We ran r²SCANh on Tl2HgSiSe4 (space group I-42m) and found that its net magnetization is 0.00 Bohr magnetons per atom. When the (112) surface plane of V2B (space group I4/mcm) is calculated with r2SCAN, the work function φ is 3.32 eV. We ran r2SCAN on Y4ZnGa3 (space group Imm2) and found that its net magnetization is 0.12 Bohr magnetons per atom. When Na2Zn2O3 (space group P4_32_12) is calculated with r2SCAN, the modulus of rigidity (G) is 33 GPa and the Young's modulus is 87 GPa.